r2SCAN+rVV10 predicts that FeNiOF₃ in No. 12 has a crystal density of 4.76 g/cm^3 and a cohesive energy of the solid of 4.73 eV atom⁻¹. r2SCAN predicts that CdAlBO4 in I-4 has a magnetization M of 0.00 Bohr magnetons per atom. r2SCAN+rVV10 predicts that NiPS₃ in No. 12 has a mean atomic volume of 18.5 Å³/atom. r2SCAN predicts that Cu₃KS₂ in No. 164 has a formation energy per atom of -0.60 eV atom⁻¹. r2SCAN gives Be₂Pt in No. 70 a formation energy per atom of -0.66 eV atom⁻¹. Boltzmann equation in PET-MAD, on a structure that the potential relaxed and DFT didn't gives double perovskite Ba2ScNbO6 in Fm-3m (temperature: 300) a coherence fraction κC/κL at 300 K (MLIP, BTE) of 7 %, a proportion of heat-carrying phonon scattering due to 4-phonon interactions at 300 K (Peierls-Boltzmann equation, machine-learning force field) of 11 %, a phonon mean-free-path at a normalised accumulated thermal conductivity of 0.5 at 300 K (Peierls–Boltzmann equation, ML interatomic potential) of 9.3 nm, a BTE-calculated a-axis lattice thermal conductivity κL at T = 300 K using a machine learning potential (MLP) of 7.23 W/m·K, a b-axis lattice thermal conductivity at 300 K (machine-learned interatomic potential, phonon BTE) of 7.23 W/m·K and a c-axis κ_lat at 300 K from Boltzmann transport with a machine-learned force field of 7.23 W/m·K. HSE06 gives MoBeZn₂N₄ in No. 7 a computed direct band gap of 3.47 eV. PBE predicts that Au₄Ho in No. 87 has a formation energy per atom of -0.61 eV atom⁻¹. r2SCAN predicts that massicot (PbO) has a formation energy per atom of -1.24 eV atom⁻¹. Experimentally, PbO (Pbcm) has a formation enthalpy of -218.1 kJ/mol (massicot, 298.15 K). optB86b-vdW gives IrTeBr in No. 59 a magnetization M of 0.00 Bohr magnetons per atom. r2SCAN+rVV10 predicts that HgGdCsS₃ in No. 63 has a formation energy per atom of -1.51 eV atom⁻¹. r2SCAN+rVV10 gives CsRbSe in P4/nmm a formation energy per atom of -1.28 eV atom⁻¹. r2SCAN gives KMgAs in P4/nmm a crystal density of 2.86 g/cm^3, a decomposition energy (negative if stable) of -123 meV/atom and a cohesive energy of the solid of 2.66 eV atom⁻¹. r2SCAN gives LiSn2As2 in R-3m a crystal density of 5.51 g/cm^3, a decomposition energy (negative if stable) of -16 meV/atom, a cohesive energy of the solid of 3.06 eV atom⁻¹ and a density of states at the Fermi level of 0.32 per eV per atom. r2SCAN+rVV10 gives InO₃H₃ in No. 1 a magnetization M of 0.00 Bohr magnetons per atom. r2SCAN+rVV10 gives AcCeF₆ in No. 11 a B0 of 79 GPa. r2SCAN gives LiLaP2 in P21/m a formation energy per atom of -1.22 eV atom⁻¹. r2SCAN+rVV10 gives Ac₂GdO₄Br in No. 123 a formation energy per atom of -3.47 eV atom⁻¹. G0W0 with spin-orbit coupling gives Ni2In-type SrF₂ in No. 194 a computed electronic band gap of 10.28 eV. r2SCAN+U gives CoCaCs₂O₄ in No. 82 a formation energy per atom of -1.78 eV atom⁻¹. G0W0 from r2SCAN predicts that AlInLi₂S₄ in No. 82 (start: r²SCAN) has a smallest direct energy gap from single-shot GW with r²SCAN orbitals and eigenvalues of 4.82 eV and an energy of the minimum direct gap above Eg in r²SCAN-based G₀W₀ of 0.00 eV. r2SCAN+rVV10 predicts that Rb2Ni2MnSe4 in Fmmm has a crystal density of 4.84 g/cm^3, a decomposition energy (negative if stable) of 120 meV/atom and a cohesive energy of the solid of 3.64 eV atom⁻¹. r2SCAN gives BaCrSe3 in P21 (remark: the magnetic order is undecided) a maximum local magnetic moment of 2.91 μ_B, a volume magnetization μ0M of 0.25 T and a lowest energy among non-FM spin configurations, referenced to FM of 0.0 meV per magnetic atom. PBE predicts that CuMnCaGe₂ in No. 119 has a computed electronic band gap of 0.00 eV.